We ran DFT-r2SCAN on Zn substituting for Ag in Pt2AgB (P21/m) (1 in 8) and found that its D(E) averaged from about 0.4 eV below to about 0.4 eV above EF is 0.241 states/eV per atom.
When the (010) surface plane of MgAg2SiSSe3 (Cm) (16.2 Å film) is calculated with SCAN+rVV10, the electron affinity χ is 4.29 eV.
When the (100) surface plane of Ge3Si2C (I-4m2) (7.4 Å film, hydrogen-capped) is calculated with DFT-HSE06 (remark: doubtful: it includes the strain energy of another functional's geometry), the γ (relative to bulk and molecular H2) is -0.306 J m⁻².
When K2PdCd2Cl8 (C2/m) is calculated with DFT-HSE06, the V/N is 26.9 Å³ per atom.